Computed values

formula  case  method  remark  binding energy (positive if bound) relative to a free SH radical, charge +1 before and after [eV]  binding energy (positive if bound) relative to a free SH radical, charge 0 before and after [eV]  binding energy (positive if bound) relative to a free SH radical (Fermi level at the VBM of 4H-SiC) [eV]  binding energy (positive if bound) relative to a free SH radical (Fermi level at mid-gap of 4H-SiC) [eV]  binding energy (positive if bound) relative to a free SH radical (Fermi level at the CBM of 4H-SiC) [eV]
a C dangling bond (backed by three C, a C on a Si site of the top layer) with added SH near the interface of SiO2 on the polar faces of 4H-SiC (model 4)  1.1 Å into the 4H-SiC from interface 1, the Si face, (0001), of 4H-SiC against SiO2  r²SCAN  one site in one model; the site was built around H, so may be tight; a lower structure may be missing; its depth differs with its charge; not checked against measurements  0.55  1.87  0.82  1.87  1.87